Simulation summary

- CuAl2 [No. 140], Cu_Al–V_Al defect complex: r2SCAN + transition-state theory with r2SCAN vibrations (remark: this method missed its lab check on diffusion in compounds; a lower path may exist) log10 D_d ∥ c (defect diffusivity in cm²/s, T = 300 °C) -8.1
- amorphous In-Ga-Zn oxide (In:Ga:Zn = 1:1:4), In atom (bonded to 5 O; 3.80 Å from the defect) at an O vacancy holding one H (charge -1; as H on metal; the missing O was bonded to 1 In and 3 Zn; nearest metals Ga at 1.5 Å, In at 1.8 Å, Zn at 2.5 Å, Zn at 2.6 Å and Zn at 3.3 Å): LAK on r2SCAN geometries (remark: such values missed their lab check, which had only other elements; a learned potential made the glass; metals trap two of the electrons, and in HSE06 such forms are almost never as stable as charge +1) indium-115 quadrupolar coupling C_Q -50 MHz
- single gas-phase pair of neutral Mn and Ag atoms, lowest electronic state found, head-on collision, vs. center-of-mass energy: scalar-relativistic ωB97M-V (remark: not checked against measurements) r_min at 1 eV 2.025 Å, r_min at 3 eV 1.860 Å, r_min at 10 eV 1.613 Å, r_min at 30 eV 1.353 Å, r_min at 100 eV 1.058 Å, r_min at 300 eV 0.819 Å
- amorphous In-Ga-Zn-O (In:Ga:Zn = 2:1:2), O atom (bonded to 1 In and 2 Zn; 3.34 Å from the defect) at an O vacancy (charge 0; the missing O was bonded to 1 In, 1 Ga and 1 Zn; nearest metals Ga at 1.5 Å, Zn at 1.6 Å, In at 2.2 Å, Zn at 3.3 Å and Zn at 3.4 Å): r²SCAN (remark: not checked against measurements; a learned potential made the glass; with the core hole its sign may differ) initial-state O 1s core-level shift (CLS) from the mean O binding energy in the defect-free film -0.39 eV, O 1s BE shift (initial state only, same atom, defective minus pristine) -0.04 eV